formula  space group  method  polycrystalline shear modulus in the Voigt-Reuss-Hill approximation [GPa]  Hill-averaged Young's modulus [GPa]  second-order elastic constant C11 [GPa]  second-order elastic constant C12 [GPa]  second-order elastic constant C13 [GPa]  second-order elastic constant C33 [GPa]
ZnGa4As4S  R3m, rhombohedral  PET-OMAD-S (machine-learned potential)  36.54  92.29  121.9  41.02  32.01  130.3
Ti4NiCu  P4/mmm, tetragonal  PET-OMat-S (machine-learned potential)  53.08  139.8  199.6  74.78  112.3  150.1